Computed values

compound  symmetry  method  result
Ca3Tl3SeS2Cl3  Cm  r2SCAN+rVV10  mean nearest-neighbour (NN) distance of selenium for a coordination number of 6 2.977 Å; mean nearest-neighbour (NN) distance of sulfur for a coordination number of 6 2.883 Å
Sr5SeS3Te  Cm  r2SCAN meta-GGA  mean nearest-neighbour (NN) distance of selenium for a coordination number of 6 3.132 Å; mean nearest-neighbour (NN) distance of sulfur for a coordination number of 6 3.083 Å
Li2YSbSe4  P2/m  r2SCAN meta-GGA  mean nearest-neighbour (NN) distance of selenium for a coordination number of 6 2.855 Å
NaSr2AcSe4  P2/m  HSE06 hybrid DFT  mean nearest-neighbour (NN) distance of selenium for a coordination number of 6 3.130 Å